Calculated properties

Task: estimate the PBEsol on r2SCAN+rVV10 geometries result for a freestanding (101)-oriented Hf0.5Zr0.5O2 thin film 8 cation layers thick, cut from the ferroelectric orthorhombic Pca2_1 phase (polar c axis, layer-by-layer Hf/Zr ordering, 2 adsorbed H2O per face per 37 Å² surface unit cell) (remark: not checked against measurements).
Answer: energy of the crystal that it was cut from relative to the bulk monoclinic (P21/c) phase 55.2 meV per cation

Q: What does PBEsol on r2SCAN+rVV10 geometries give for a free-standing (001) film of 6 cation layers cut from polar orthorhombic (Pca21) ZrO2 (polar axis c, with 2 × (O added as a peroxide) on each face per 27 Å² cell, faces named by its polarization as cut) (remark: not checked against measurements)?
A: The energy of the crystal that it was cut from relative to the bulk monoclinic (P21/c) phase is 52.3 meV per cation.